We ran r²SCAN on ZrVTc2 [Fm-3m, no. 225] and found that its calculated band gap E_g is 0.0 eV.
We ran evGW0 on Ag2HfS3 [Cmce] and found that its calculated band gap E_g is 2.1 eV.
We ran HSE on ordered MgTe0.5S0.5 [I-42d, no. 122] and found that its calculated band gap E_g is 3.4 eV.
We ran r2SCAN+rVV10 on MgGeBr4 [P2/m, no. 10] and found that its calculated band gap E_g is 3.0 eV.
When Tl8PbSnTe6 [I4/m] is calculated with HSE, the calculated band gap E_g is 0.3 eV.
When Ti3NiZn2 [P-3m1, no. 164] is calculated with r2SCAN+rVV10, the calculated band gap E_g is 0.0 eV.
We ran HSE on Li2HfI6 [R-3, no. 148] and found that its calculated band gap E_g is 3.1 eV.
We ran HSE on Sr2BiSbO6 [R-3, no. 148] and found that its calculated band gap E_g is 3.3 eV.